At the r2SCAN ΔSCF on r2SCAN+rVV10 geometries level, a surface Co atom (bonded to 9 Co, and to 2 C and Co of the adsorbate; 0.2 Å above the adsorbate-free surface's top heavy atom; one of 2 alike) beside intact adsorbed CoCp2 on bare Co(0001) (coverage 1.19 per nm²) (remark: its lab check passed, but had no case like this; partly dissociated, with a bond stretched by over 18%; its calibration, in a metal, may not carry over; at best metastable, as a reacted form is lower; about the mean of a spin-split line) shows a BE(Co 2p3/2) relative to the Fermi edge with single-line experimental calibration of 778.33 eV.